According to PBEsol on HSE06 geometries, palladium on the titanium site (Pd_Ti) in rutile TiO2 (P4_2/mnm, #136) (charge -2, spin 1, about D2h symmetry, nucleus: Ti with 6 O at 1.86 to 2.00 Å, 3.57 Å from the atom with the most spin, mean of 4 alike) (remark: hardly checked against measurements for such a metal; much of the isotropic part may be the PAW potential's error; the orbital term is left out, and may be large) has an isotropic hyperfine parameter a for ⁴⁷Ti of 1.20 MHz.